| Crystal | Symmetry | Case | Method | Bond length d of the most stretched Cu–Cu pair at a tensile strain of 0% [Å] | Bond length d of the most stretched Cu–Cu pair at a tensile strain of 1% [Å] | Bond length d of the most stretched Cu–Cu pair at a tensile strain of 2.5% [Å] | Bond length d of the most stretched Cu–Cu pair at a tensile strain of 5% [Å] | Bond length d of the most stretched Cu–Cu pair at a tensile strain of 6.2% [Å] | Bond length d of the most stretched Cu–Cu pair at a tensile strain of 7% [Å] |
|---|---|---|---|---|---|---|---|---|---|
| Cu (copper) | Fm-3m | periodically ordered alloy containing 1 Mg_Cu per 16 Cu lattice sites, neutral Cu15Mg cell of space group Im-3m, uniaxial tension along [110], other stress components relaxed | r2SCAN meta-GGA | 2.515 | 2.544 | 2.589 | 2.666 | 2.706 | 2.731 |